Computed values

The (1 1 1) facet of cadmium hydride CdH$_2$ (Fm-3m, no. 225) (film 17.5 angstroms in thickness) was studied in GGA-PBE (remark: doubtful: it includes the strain energy of another functional's geometry), where its surface energy σ equals -1.08 J m⁻². The (11-20) facet of In$_3$Ga$_2$P$_4$As (R3m, no. 160) (film 6.2 angstroms in thickness) was studied in GGA-PBE, where its surface energy σ equals 0.61 J m⁻². Within r2SCAN meta-GGA, the (0 1 0) facet of hafnium zirconium oxide HfZrO$_4$ (Pc, no. 7) (film 10.1 angstroms in thickness) is found to have a surface energy σ of 2.02 J m⁻². The (1 1 0) facet of chalcopyrite ZnSnP$_2$ (I-42d, no. 122) (film 5.9 angstroms in thickness) was studied in DFT-LDA, where its surface energy σ equals 0.95 J m⁻². Within rev-vdW-DF2, the (110) surface of Zr4TaC5 (I4/mmm) (6.9 Å film) (remark: doubtful: it includes the strain energy of another functional's geometry) is found to have a surface energy σ of 1.86 J m⁻². The (010) surface of orthorhombic ZnSb (Pbca) (7.7 Å film) was studied in WC (remark: doubtful: it includes the strain energy of another functional's geometry), where its surface energy σ equals 0.49 J m⁻². The (11-20) surface of SnSi3C4 (P3m1) (4.8 Å film) was studied in GGA-PBEsol, where its surface energy σ equals 2.43 J m⁻². Within r2SCAN meta-GGA, the (1 1 0) facet of cadmium mercury telluride CdHgTe$_2$ (Pmc2$_1$, no. 26) (film 8.0 angstroms in thickness) is found to have a surface energy σ of 0.17 J m⁻². The (0 1 0) facet of gold indium antimonide Au$_3$In$_2$Sb (C2/m, no. 12) (film 5.2 angstroms in thickness) was studied in GGA-PBEsol, where its surface energy σ equals 0.41 J m⁻². Within GGA-PBE, the (111) surface of L12 Cu3Au (Pm-3m) (11.0 Å film) is found to have a surface energy σ of 1.10 J m⁻². Within r2SCAN meta-GGA, the (1 1 0) facet of RuIrGeSi (P4mm, no. 99) (film 10.3 angstroms in thickness) is found to have a surface energy σ of 1.20 J m⁻². The (110) surface of MoCoSi (F-43m) (3.9 Å film) was studied in GGA-PBE, where its surface energy σ equals 2.08 J m⁻². The (1 1 0) facet of iron cobalt nickel boride Fe$_2$CoNiB$_2$ (Fmm2, no. 42) (film 5.3 angstroms in thickness) was studied in r2SCAN meta-GGA (remark: doubtful: it includes the strain energy of another functional's geometry), where its surface energy σ equals 2.50 J m⁻². The (11-20) facet of CoAg intermetallic (P-6m2, no. 187) (film 9.5 angstroms in thickness) was studied in GGA-PBE, where its surface energy σ equals 0.84 J m⁻². The (1 0 0) facet of monoclinic Ga$_2$O$_3$ (film 6.1 angstroms in thickness) was studied in PBE+D3 (remark: doubtful: it includes the strain energy of another functional's geometry), where its surface energy σ equals 0.71 J m⁻². The (11-20) facet of SnSiC$_2$ (R3m, no. 160) (film 6.6 angstroms in thickness) was studied in GGA-PBEsol, where its surface energy σ equals 2.05 J m⁻². The (10-10) facet of manganese palladium germanide MnPdGe (P-62m, no. 189) (film 16.3 angstroms in thickness) was studied in r2SCAN meta-GGA (remark: doubtful: it includes the strain energy of another functional's geometry), where its surface energy σ equals 1.31 J m⁻². The (100) surface of PtAuSn8 (C222) (6.4 Å film) was studied in WC (remark: doubtful: it includes the strain energy of another functional's geometry), where its surface energy σ equals 0.62 J m⁻². Within DFT-LDA, the (0 1 0) facet of cadmium mercury zinc sulfide CdHgZnS$_3$ (Imm2, no. 44) (film 5.9 angstroms in thickness) is found to have a surface energy σ of 0.53 J m⁻². The (10-10) facet of MgAl intermetallic (R-3m, no. 166) (film 14.0 angstroms in thickness) was studied in SevenNet-0 (machine-learned potential), where its surface energy σ equals 0.54 J m⁻². Within GGA-PBEsol, the (0 0 1) facet of calcium oxide CaO (film 11.9 angstroms in thickness) is found to have a surface energy σ of 0.72 J m⁻². Measurements on CaO (Fm-3m) find a mean surface energy of 1.31 J/m² (298 K, surface enthalpy). The (1 0 0) facet of rutile-type IrO$_2$ (film 6.8 angstroms in thickness) was studied in SevenNet-0 (machine-learned potential), where its surface energy σ equals 1.12 J m⁻². Within MEAM (force field), the (1 1 0) facet of FeCoNi$_2$ intermetallic (Pmm2, no. 25) (film 6.1 angstroms in thickness) is found to have a surface energy σ of 1.82 J m⁻². The (0 0 1) facet of nickel sulfide NiS (Fm-3m, no. 225) (film 9.3 angstroms in thickness) was studied in PET-OMat-S (machine-learned potential), where its surface energy σ equals 0.23 J m⁻². Within GGA-PBE, the (10-10) surface of RhRu2 (P-3m1) (11.7 Å film) is found to have a surface energy σ of 2.79 J m⁻². Within GGA-PBE, the (1 1 1) facet of W (film 21.1 angstroms in thickness) is found to have a surface energy σ of 3.54 J m⁻². Experiment gives W (Im-3m) a mean surface energy of 2.8 J/m² (solid-vapor surface). Within DFT-LDA, the (1 1 0) facet of magnesium vanadium oxide MgV$_2$O$_6$ (C2/m, no. 12) (film 9.8 angstroms in thickness) (remark: doubtful: it includes the strain energy of another functional's geometry) is found to have a surface energy σ of 0.80 J m⁻². The (11-20) facet of 2H delafossite CuInO$_2$ (film 8.4 angstroms in thickness) was studied in LDA+U (remark: doubtful: it includes the strain energy of another functional's geometry), where its surface energy σ equals 1.26 J m⁻². Within PET-MAD-S 1.6 (machine-learned potential), the (11-20) facet of cadmium mercury beryllium sulfide CdHgBe$_2$S$_4$ (P3m1, no. 156) (film 9.3 angstroms in thickness) is found to have a surface energy σ of 0.08 J m⁻². The (11-20) facet of Sn$_2$SSe (R-3m, no. 166) (film 4.1 angstroms in thickness) was studied in r2SCAN meta-GGA (remark: doubtful: it includes the strain energy of another functional's geometry), where its surface energy σ equals 0.09 J m⁻². Within WC, the (11-20) surface of TaNbC2 (R-3m) (7.9 Å film) (remark: doubtful: it includes the strain energy of another functional's geometry) is found to have a surface energy σ of 3.62 J m⁻². Within GGA-PBEsol, the (0 1 0) facet of tantalum niobium phosphide TaNbP$_4$ (Cm, no. 8) (film 4.9 angstroms in thickness) is found to have a surface energy σ of 2.17 J m⁻².